Calculations on W on the Nb site (W$_{Nb}$) (3-fold site) in LiBa$_5$Nb$_4$O$_{15}$ (R$\bar{3}$m, no. 166) (1 in 4) with DFT (PBEsol) yield a substitutional energy of 1.99 eV.
Calculations on Ti on the Zr site (Ti$_{Zr}$) (site 3 of 3) in Zr$_5$C$_3$N$_2$ (C2/m, no. 12) (1 in 15) with r2SCAN+SOC (remark: doubtful: it includes the strain energy of another functional's geometry) yield a substitutional energy of 0.55 eV.
Calculations on As substituting for Sb (4-fold site) in Y2Ni4GeSb3 (P-4m2) (1 in 12) with PET-MAD-S 1.6 (machine-learned potential) yield a substitutional energy of -0.67 eV.
Calculations on Bi on the S site (Bi$_{S}$) (next to 2 Co, 1 Cr and 1 Mg) in MgCoCrS$_4$ (Imma, no. 74) (1 in 16) with WC (remark: doubtful: it includes the strain energy of another functional's geometry) yield a substitutional energy of 2.75 eV.